Calculations on monoclinic Fr2SbF8 (C2/m, monoclinic) with r2SCAN meta-GGA yield an electrons per atom (filled shells, Sb 5s) of 0.6, a band centre from the valence band top (filled shells, Sb 5s) of -8.18 eV, an electrons per atom (filled shells, Sb 5p) of 0.8, a band centre from the valence band top (filled shells, Sb 5p) of -4.98 eV, an electrons per atom (filled shells, F 2p) of 5.6 and a band centre from the valence band top (filled shells, F 2p) of -2.51 eV.

Calculations on orthorhombic Sr3NiGa2 (Pnma, orthorhombic) with r2SCAN meta-GGA yield an electrons per atom (filled shells, Ni 3d) of 9.0, a band centre from the Fermi level (filled shells, Ni 3d) of -1.68 eV, an electrons per atom (filled shells, Ga 4s) of 1.6, a band centre from the Fermi level (filled shells, Ga 4s) of -6.01 eV, an electrons per atom (filled shells, Ga 4p) of 3.0 and a band centre from the Fermi level (filled shells, Ga 4p) of -1.42 eV.

With r2SCAN meta-GGA, we obtain for rhombohedral Ga7Sn6 (R-3m, rhombohedral) an electrons per atom (filled shells, Sn 5p) of 2.2 and a band centre from the Fermi level (filled shells, Sn 5p) of -3.21 eV.

Calculations on trigonal Cs3SrAs2O6 (P-3m1, trigonal) with r2SCAN meta-GGA yield an electrons per atom (filled shells, O 2p) of 5.1 and a band centre from the Fermi level (filled shells, O 2p) of -2.78 eV.